First-principles data

crystal & symmetry & system & method & specific surface energy [J m-2] \\
\hline
LiSc2O3 & Cmmm & (110) surface & r2SCAN+rVV10 & 1.6 \\